DFT results

Crystal, Case, Theory, Remark, Harmonic wavenumber [cm-1], Anharmonic wavenumber (Morse estimate) [cm-1], Harmonic wavenumber with D in place of H [cm-1]
α-cristobalite SiO₂(101) with a single-silanol density of 4.9 nm⁻², "band of the C-H stretch of CH2 bonded to two C (mixed with the symmetric C-H stretch of CH2 bonded to two C; one mode per cell) at the reacting site after the step O-H* + Ir(MeCp)(chd) → O-Ir(chd)* + MeCpH (chd = 1,3-cyclohexadiene), 1.6 nm² per periodic cell", r2SCAN+rVV10, such values missed their lab check in r2SCAN+rVV10; the product may have lower forms, 3013, 2882, 2197